wurtzite GaN (P6<sub>3</sub>mc), pair made of the fluorine interstitial and magnesium on the gallium site, charge -1, spin 1/2, about Cs symmetry, nucleus: F with 1 Mg at 1.85 Å, part of the defect, 2.18 Å from the atom with the most spin by PBEsol on HSE06 geometries -> Voronoi atomic spin population ρ 0.093 electrons